Simulation summary

Task: estimate the r2SCAN result for C2TaV in P63/mmc.
Answer: volume 10.1 A^3/atom

Task: estimate the r²SCAN+rVV10 result for H7IrSr in P212121.
Answer: volume 9.5 A^3/atom